formula & space group & theory & enthalpy of formation [eV atom⁻¹] \\
\hline
hexagonal Ba$_{14}$Ag$_{14}$Sb$_{13}$P & P-6 & HSEsol & -0.9 \\